DFT results

## clean TiN(100), reaction Zr(NMe2)4 → C8H23N4Zr* + H* (by C-H scission, on the surface's metal atoms; Zr(NMe2)4 = tetrakis(dimethylamido)zirconium), 1.16 nm² surface unit cell, gas-phase pressure of 10 Pa
transition-state theory on rev-vdW-DF2//r²SCAN+rVV10 results
remark: this method missed its lab check on sticking probabilities; assumes that the H is carried off; crowded by its periodic images
log10 of the net rate per site in s⁻¹, ignoring competing reactions (150 °C): 2.8
log10 of the net rate per site in s⁻¹, ignoring competing reactions (250 °C): 4.0
log10 of the net rate per site in s⁻¹, ignoring competing reactions (350 °C): 4.1
log10 of the net rate per site in s⁻¹, ignoring competing reactions (450 °C): 4.0

## wurtzite GaN in P63mc, Ge on Ga's site next to a vacancy of Ga, in the lowest form on its migration path
hybrid DFT (HSE06) results
remark: a rival form or path lies close; not checked against measurements
lowest principal value of the elastic dipole (positive if it expands the crystal) (charge -2, Fermi level at the valence band top): 1.2 eV
middle principal value of the elastic dipole (positive if it expands the crystal) (charge -2, Fermi level at the valence band top): 1.6 eV
highest principal value of the elastic dipole (positive if it expands the crystal) (charge -2, Fermi level at the valence band top): 4.9 eV

## InGaZnO<sub>4</sub> (amorphous, quench rate = 270 K/ps), O atom (bonded to 1 In and 2 Ga; 2.28 Å from the defect) at interstitial H (charge -1; as H on metal; nearest metals Ga at 1.7 Å, Ga at 1.8 Å, Ga at 2.5 Å, In at 2.8 Å and Ga at 3.2 Å)
DFT (r2SCAN) results
remark: not checked against measurements; a learned potential made the glass; usually not the lowest form at this charge; includes a lasting rearrangement of the glass; without the cell's charged background, about 0.2 eV higher per unit of positive charge; with the core hole its sign may differ
initial-state O 1s binding-energy shift (relative to its element's mean in the defect-free film): -0.40 eV
initial-state O 1s binding-energy shift (relative to the same atom without the defect): -0.69 eV

## gas-phase dissociative ionization e⁻ + GeMe(OMe) → Ge(OMe) + CH3⁺ + 2 e⁻
B2GP-PLYP-D3(BJ)//ωB97X-D3(BJ) results
remark: not checked against measurements
thermochemical threshold energy at 0 K: 12.52 eV

## gaseous MoO2Cl(OMe), name: chloro(methoxo)dioxomolybdenum
ωB97M-V//ωB97X-D3(BJ) results
O 2p share of the orbital emptied by vertical ionization: 78 %
H 1s share of the orbital emptied by vertical ionization: 10 %
C 2p share of the orbital emptied by vertical ionization: 5 %
Cl 3p share of the orbital emptied by vertical ionization: 5 %
root-mean-square radius of the orbital emptied by vertical ionization: 1.9 Å

## oxygen-deficient Al-doped rutile TiO<sub>2</sub> (2 Ti-site Al and 1 O vacancy in 16 f.u.), lowest arrangement found, (110) film at -1% biaxial strain, space group Fmm2, the ideal rutile cell's axes a ≤ b, single domain at 0 K and fixed strain
DFT-LDA results
remark: the same calculation in r2SCAN+rVV10 missed its lab check; the rutile cell can't hold a distortion that may lower it; functionals disagree on how polar it is; for one orientation of the dopants; the cell is polar, so this may be a frozen ferroelectric's response; undoped rutile TiO2 comes out much too soft
permittivity between fields of ±1 MV/cm (normal to the film): 116
polarization induced by 1 MV/cm (normal to the film, in the stiffer sense): 7.22 μC/cm²
energy density stored at 1 MV/cm (normal to the film, in the stiffer sense): 3.12 J/cm³

## excess K atom in non-crystalline SrTiO<sub>3</sub>, q = +1, cell-to-cell mean
DFT (r2SCAN) results
remark: a learned potential made the glass
Bader charge of K (at the transition state of migration): 0.81 e
net spin moment (at the transition state of migration): 0 μB
distance from K to its nearest atom (at the transition state of migration): 2.33 Å
strain energy of the glass (at the transition state of migration): 1.75 eV

## WC in P-6m2, structure type WC, tensile axis ∥ [10-10], other σ<sub>ij</sub> = 0
DFT (r2SCAN) results
strain energy (at 15% tensile strain): 371.7 meV/atom
strain energy (at 17.5% tensile strain): 482.4 meV/atom
strain energy (at 20% tensile strain): 599.3 meV/atom
strain energy (at 22.5% tensile strain): 719.5 meV/atom
strain energy (at 25% tensile strain): 839.8 meV/atom
strain energy (at 27.5% tensile strain): 957.0 meV/atom